Task: estimate the RPBE//rev-vdW-DF2 result for the overall reaction WO2Cl2(g) + 3 HCOOH(g) → W(s) + 3 CO2(g) + 2 HCl(g) + 2 H2O(g) (remark: this method missed its lab check, putting depositions too far uphill).
Answer: ΔEel for the reaction 0.64 eV, Gibbs free energy of reaction at 200 °C and 1 bar partial pressure of each gas -1.28 eV, Gibbs free energy of reaction at 300 °C and 1 bar partial pressure of each gas -1.64 eV and Gibbs free energy of reaction at 400 °C and 1 bar partial pressure of each gas -2.00 eV

Q: What does r²SCAN+rVV10//rev-vdW-DF2 give for the reaction TiCpCl3(g) + 7/4 Si2H6(g) → TiSi2(s) + CpH(g) + 3/2 SiCl2(g) + 19/4 H2(g) (remark: this method missed its lab check, putting depositions too far uphill)?
A: The ΔEel for the reaction is 3.07 eV, the Gibbs free energy of reaction at 200 °C and 1 bar partial pressure of each gas is 0.35 eV, the Gibbs free energy of reaction at 300 °C and 1 bar partial pressure of each gas is -0.17 eV and the Gibbs free energy of reaction at 400 °C and 1 bar partial pressure of each gas is -0.68 eV.